Computed values

Q: What does DFT-PBE give for rhombohedral Li$_{2}$MnTa$_{3}$O$_{8}$ (space group #160) (+2% strain applied along the [0001] axis)?
A: The net moment is 0.3 μB/atom.

Task: estimate the LAK result for tetragonal MgPb$_{2}$Hg$_{3}$S$_{6}$ (space group #123) (remark: doubtful: it includes the strain energy of another functional's geometry).
Answer: energy of formation -0.4 eV/atom

Task: estimate the DFT (LDA) result for AgInO3 (space group R3m).
Answer: calculated band gap 0.0 eV

Q: What does vdW-DF-C09 give for tetragonal NiInCu (space group #107) (pressurized to 3 GPa)?
A: The volume is 14 Å³/atom.

Task: estimate the mBJ result for manganese metatitanate-II (-3% biaxial strain parallel to (0001)).
Answer: net moment 0.0 μB/atom

Task: estimate the DFT (LDA) result for orthorhombic perovskite barium metatitanate (+3% [010] uniaxial strain, lateral dimensions fixed).
Answer: calculated band gap 2.4 eV
When unstrained BaTiO3 (perovskite, P4mm) is measured, the band gap is 3.3 eV (approximate).

Q: What does DFT-r2SCAN give for SnSF2 (space group P4/mmm)?
A: The density of states within about 0.2 eV of the Fermi level is 0.737 states/eV per atom, the mean Fermi velocity is 1.604 10⁵ m/s, the shear modulus (Hill average) is 38.15 GPa, the Young's modulus (Hill average) is 96.74 GPa, the elastic constant C11 is 198.1 GPa and the elastic constant C12 is 8.31 GPa.

Q: What does DFT-PBE give for cubic trinickel aluminide (Ni$_{3}$Al) (space group #225) (same cell size and shape as Ni$_{3}$Sn)?
A: The calculated band gap is 0.0 eV.
In the lab, unstrained Ni3Al (Cu3Au type, Pm-3m) shows a band gap of 0 eV (a metal, no gap).